Computed values

crystal & system & theory & remark & result \\
\hline
substitutional N on the O site plus added F near the a-SiO$_{2}$/a-InGaZnO$_{4}$ heterointerface (interface model 2) & 6.4 Å into the a-InGaZnO$_{4}$ from interface 1 & r2SCAN & one site in one model; a metastable level in HSE06; the glass itself may hold the carrier; includes a wider rearrangement of the stack; an unsure charge correction; the same calculation in HSE06 missed its lab check & (+3/+2) charge transition level above the a-InGaZnO$_{4}$ VBM 1.30 eV \\
O vacancy decorated with NH near the interface of amorphous Al$_{2}$O$_{3}$ on amorphous InGaZnO$_{4}$ & 1.5 Å into the a-InGaZnO$_{4}$ from interface 1 & HISS & one site in one model; the glass itself may hold the carrier; the same calculation in HSE06 missed its lab check & (+2/0) charge transition level above the a-InGaZnO$_{4}$ VBM 2.64 eV \\